a V_O defect in the vicinity of the interface between a-Al<sub>2</sub>O<sub>3</sub> and the (11-20) surface of ZnO (0.5 Å into the ZnO from interface 1, total charge +2, reaction: H in the O vacancy + H on a nearby anion → the vacancy + H2) was studied in r²SCAN + harmonic transition-state theory (remark: one path at one site in one model; the reactants have a lower arrangement; only H's modes are counted; no tunnelling; not checked against measurements), where its deuterium kinetic isotope effect (k<sub>H</sub>/k<sub>D</sub>) on the forward rate constant at 125 °C equals 2.6 and its deuterium kinetic isotope effect (k<sub>H</sub>/k<sub>D</sub>) on the forward rate constant at 400 °C equals 2.0.

Within TASK on r²SCAN+rVV10 geometries, bromine-doped γ-InSe, R3m, with Br substituting for 2% of the Se atoms (3.4×10²⁰ /cm³) (bulk layered host, neutral dopant superlattice, site next to 3 In on the +z side of its layer, pristine r2SCAN+rVV10 lattice constants, dopant site symmetry 3m, without spin-orbit coupling) (remark: not checked against measurements; another form is close in energy, and other methods may prefer it) is found to have a number of free electrons per dopant atom of 1.

AlCl3 adsorbed on Al-terminated RuAl(100) precovered with 16.7 O per nm² (1.07 nm² cell) was studied in rev-vdW-DF2 (remark: the surface itself rearranges; the layer rearranges into a lower form than its reference; it may split as it lands; the layer has a lower arrangement that the search missed), where its shortest Al(adsorbate)–Al(surface) bond length equals 3.09 Å, its d<sub>min</sub>(Cl–Al), adsorbate Cl to surface Al equals 2.27 Å and its maximum Al–Cl bond distance in the adsorbate equals 2.33 Å.

The recoil ejection of Cl from the surface of initially bare monoclinic ZrO2(-111), then modified (O replaced by 2 Cl: 0.8 per nm²) (kick along the outward normal to the Cl atom, which has 2 Cl-Zr bonds to the surface and lies 0.16 Å below the highest atom, 1.33 nm² cell at 0 K) was studied in HSE06 on r²SCAN geometries (remark: not checked against measurements), where its unrelaxed removal energy of neutral Cl (all atoms fixed) equals 5.40 eV.

An I atom (in I2Si; bonded to Si) of reacted SiI4 (split into I2Si (on Co and Si) and 2 × I (on Co and Si)) on uncovered (111) face of CoSi<sub>2</sub> with a terminal silicon–cobalt–silicon trilayer (θ = 0.91 nm⁻²) was studied in PBEsol ΔSCF on r²SCAN+rVV10 geometries (remark: its lab check passed, but had no case like this; other products may be lower), where its I 3d5/2 binding energy (referenced to the Fermi level, calibrated to one measured line) equals 619.77 eV.

the gas-phase formation of Al(CH<sub>3</sub>)<sub>2</sub>I and SiH<sub>2</sub>ClI from Al(CH<sub>3</sub>)<sub>2</sub>Cl and SiH<sub>2</sub>I<sub>2</sub> via ligand exchange was studied in ωB97X-D3(BJ), where its activation entropy at 298 K and 1 bar relative to the separated reactants on the singlet surface equals -184.6 J/(mol K) and its ZPE(TS) − ΣZPE(isolated reactants) for the singlet path equals 4.7 kJ mol⁻¹.

Zr at the Cu(001)/TiN(001) coincidence interface (substitution at the most compressed Cu site, coverage one solute per 0.83 nm², 13 and 9 surface cells matched, relative rotation 33.7°, TiN strained 1.5% and 1.5%) was studied in r²SCAN (remark: not checked against measurements; an idealized interface, with no sites tried inside the TiN), where its segregation energy ΔE<sub>seg</sub> from a bulk Cu substitutional site (negative if bound) equals -0.71 eV.

Ag on Zn's site next to In on Zn's site in wurtzite ZnO (space group P63mc) (charge +1, spin 1/2, about C1 symmetry, nucleus: Ag with 4 O at 2.06 to 2.38 Å, part of the defect and with the most spin) was studied in HSE, where its spin-up minus spin-down electron count in the atom's Voronoi cell equals 0.446 electrons, its atomic p spin population ρ<sub>p</sub> (PAW sphere) equals 0.003 electrons and its d contribution to the site's PAW-sphere spin magnetisation equals 0.427 electrons.

One impact of a neutral 50 eV Xe atom on bare Si(100)-p(2×2) surface with asymmetric dimers (incident at 90° to the surface plane, undeflected path 1.79 and 0.84 Å from Si atoms at the top and 1.4 Å below it, respectively, target temperature 0 K, depth increasing inward from the highest host atom) was studied in r²SCAN molecular dynamics (remark: one trajectory, not a mean), where its distance between the projectile and the closest atom at time 48.9 fs equals 1.98 Å, its distance between the projectile and the closest atom at time 175 fs equals 2.83 Å, its distance between the projectile and the closest atom at time 457 fs equals 3.01 Å, its distance between the projectile and the closest atom at time 751 fs equals 3.44 Å and its distance between the projectile and the closest atom at time 1045 fs equals 3.66 Å.

Within r²SCAN ΔSCF, Ag at the Ti position (Ag<sub>Ti</sub>) in rutile TiO<sub>2</sub> (charge +1, atom: O with 2 Ti at 1.95 to 2.01 Å and 1 Ag at 2.00 Å, 2.0 Å from the defect) (remark: such values missed their lab check; metastable, as the same atoms form a lower defect; less sure, as charge may have moved towards the hole) is found to have an O 1s binding energy shift with respect to the pristine bulk of 0.04 eV and a screening contribution to the O 1s binding-energy shift with respect to the pristine crystal of -0.59 eV.

Within r²SCAN + one-dimensional multiphonon theory with HSE06 coupling, the H-Sc pair (H<sub>i</sub>–Sc<sub>Hf</sub>) in ordered Hf<sub>0.5</sub>Zr<sub>0.5</sub>O<sub>2</sub> (space group Pc) (total magnetic moment 1 μB for q = +1 and 0 μB for q = 0, metastable configuration at q = +1) (remark: one charge would lose its carrier to a band; the host also self-traps holes; from an extrapolated curve; such values missed their lab check badly, and real capture can be far faster) is found to have a hole-capture cross section of the 0 charge state at 300 K, direct multiphonon process of 3.1e-19 cm².

Within PBEsol ΔSCF on r²SCAN+rVV10 geometries, a surface Al atom (bonded to 5 O; 2.4 Å below the adsorbate-free surface's top heavy atom) beside intact adsorbed AlCl3 on pristine am-Al<sub>2</sub>O<sub>3</sub> surface (θ = 0.90 nm⁻²) (remark: its lab check passed, but had no case like this; one small patch, and a learned potential made the glass; partly dissociated, with a bond stretched by over 18%; a bond of the surface opens) is found to have an Al 2p3/2 core-level shift with respect to the substrate line of 0.44 eV.